Simulation summary

bcc metallic lead was studied in r2SCAN, where its mean density of states in a window of roughly ±0.2 eV centred on E_F equals 0.565 states/eV per atom and its mean magnitude of the group velocity on the Fermi surface equals 13.81 10⁵ m/s. L12 LaPd3 [Pm-3m] (-3.6% biaxial strain in the (001) plane, other dimensions held) was studied in PBEsol, where its lowest q = 0 optical phonon frequency ν_opt (minus sign if imaginary) equals 114.6 1/cm, its e-ph resistivity at room temperature (I ∥ ab) equals 5.835 uOhm cm, its phonon contribution to the c-axis resistivity at room temperature equals 5.870 uOhm cm, its total EPC strength λ equals 0.104 and its electron mean free path (EMFP) at room temperature equals 31.90 nm. Within PBEsol, BaBe2N2 [I4/mcm] (on the lattice of SrBe2N2) is found to have a conduction-band effective mass of 0.40 m₀. As measured, AlP (cubic, F-43m) at ambient pressure has a density of 2.4 g/cm³ (300 K). As measured, AlP (zincblende, F-43m) at ambient pressure has a = 5.44 Å. Within PBEsol, zinc-blende AlP [F-43m] (at 1.5 GPa) is found to have a lattice parameter a of 5.437 Å, a density ρ of 2.395 g/cm3, a mean nearest-neighbour (NN) spacing of 2.354 Å, a d_min(Al–first shell) of 2.354 Å, a maximum first-shell bond length around aluminum of 2.354 Å and a relative change in volume ΔV/V_0 of -1.652 %.